compound  space group  theory  DD-r2SCANH minimum direct gap minus fundamental gap [eV]
Ba(OH)Br·2H$_{2}$O  No. 129  DD-r2SCANH with spin-orbit coupling  0.00
ZrMo2O8  Pmn21  DD-r2SCANH with spin-orbit coupling  0.15
Li$_{2}$CsF$_{3}$  No. 123  DD-r2SCANH with spin-orbit coupling  0.10
NaVO$_{4}$H$_{2}$  No. 60  DD-r2SCANH  0.00
alpha-hafnium nitride iodide  -  DD-r2SCANH with spin-orbit coupling  0.00
Pb$_{5}$O$_{4}$I$_{2}$  No. 12  DD-r2SCANH with spin-orbit coupling  0.51
CuYCaI$_{6}$  No. 149  DD-r2SCANH with spin-orbit coupling  0.03
orthorhombic magnesium silicon nitride  -  DD-r2SCANH  0.45